Simulation summary

Task: estimate the PBEsol+D3(BJ) result for PbBaO2 (P4/mmm, tetragonal).
Answer: min. optical phonon freq. at Γ (imag. as negative) -258.6 cm^-1

Task: estimate the DFT-PBEsol result for Mn2SbCl (P3m1, trigonal) (remark: doubtful: the cell's symmetry or starting geometry may have kept it from a lower structure).
Answer: D_calc 4.390 g/cc, avg. NN distance rNN 2.599 Å, unit-cell parameter a 4.591 Å, c 5.533 Å and average of the 4 shortest interatomic distances from the Sb site 2.692 Å

Task: estimate the DFT-r2SCAN result for HfSiC2 (P63mc, hexagonal) (-3% uniaxial strain along [11-20]).
Answer: calculated bandgap energy 1.11 eV

Q: What does DFT-PBEsol give for NbGaS2Se2 (P2/m, monoclinic) (on the lattice of GaVS2Se2)?
A: The calculated bandgap energy is 0.00 eV.

Task: estimate the PBE+D3(BJ) result for Mg2Cd2S3Te (P3m1, trigonal).
Answer: E_form -0.94 eV per atom

Task: estimate the DFT-r2SCAN result for Hf2GeNbO8 (Pmm2, orthorhombic) (remark: doubtful).
Answer: mean density of states in a window of roughly ±0.4 eV centred on EF 0.201 states/eV per atom

Q: What does HSE06@PBE give for lithium zirconium nitride (P-3m1, trigonal)?
A: The calculated bandgap energy is 2.95 eV.

Q: What does AM05 give for cubic cesium trichlorogermanate (Pm-3m, cubic)?
A: The cell volume per atom is 29.1 Å^3/atom.

Q: What does PET-MAD-S 1.6 (machine-learned potential) give for NbTi3Hf2N6 (C2/m, monoclinic) (+1% biaxial strain in the (001) plane)?
A: The energy relative to the unstrained structure is 3.360 meV/atom and the average in-plane stress (σxx + σyy)/2 (tensile > 0) is 5.001 GPa.

Q: What does DFT-PBE give for Ti2LaKO6 (Amm2, orthorhombic) (+2.4% shear strain between [001] and [100])?
A: The energy relative to the unstrained structure is 1.873 meV/atom and the shear stress is 2.074 GPa.

Q: What does DFT-PBEsol give for SiGeO4 (Pmn21, orthorhombic)?
A: The E_form is -2.28 eV per atom.

Task: estimate the DFT-HSE06 result for ZrPCl (P3m1, trigonal) (-1.2% biaxial strain in the (0001) plane).
Answer: calculated smallest valence-to-conduction band gap at the same k-point 2.538 eV